First-principles data

A (100)-oriented slab of SnZr2 (ca. 8 Å thick, outermost tin exchanged for lead) was studied in PBEsol, where its E_vac − EF equals 3.86 eV. Within HSE12s, the GaNi2Sc4Ge4(110) surface (#12) (d_slab = 7.6 Å) is found to have an E_vac − EF of 3.33 eV. the AlGaBAs3(100) surface (#44) (d_slab = 9.4 Å) was studied in LDA (remark: doubtful), where its E_vac − EF equals 4.94 eV. Within PBEsol, the Cu4Pt7(010) surface (#2) (d_slab = 4.6 Å) is found to have an E_vac − EF of 5.44 eV. the Ga2Au8Sc(100) surface (#2) (d_slab = 9.9 Å) was studied in v2-sregTM, where its E_vac − EF equals 4.76 eV. Within r2SCAN, the (100) surface of SrMgPdGe2 (I-4m2) (6.4 Å film) is found to have an E_vac − EF of 3.67 eV. Within PBEsol, the Ni4CaSi2(101) surface (#140) (d_slab = 12.7 Å) is found to have an E_vac − EF of 3.89 eV. the MoTaO4(100) surface (#65) (d_slab = 13.9 Å) was studied in PBEsol, where its E_vac − EF equals 4.35 eV.